Calculated properties

HSE06 on r2SCAN geometries predicts that an O atom (bonded to 2 Ga and 1 Zn; 2.77 Å from the defect) at an O vacancy (charge 0; the missing O was bonded to 3 In and 1 Ga; nearest metals In at 1.7 Å, In at 2.2 Å, Ga at 2.2 Å, In at 2.3 Å and Ga at 3.5 Å) in InGaZnO4 in the amorphous state (remark: such values missed their lab check; a learned potential made the glass; it may ionize in a larger cell) has a NQCC C_Q for ¹⁷O of 4.73 MHz.